Computed values

Within HSE06+D3, a sheet of BiSb2GaTe6 (Cm) (1 layer) is found to have a conduction band minimum below the vacuum level of 4.3 eV.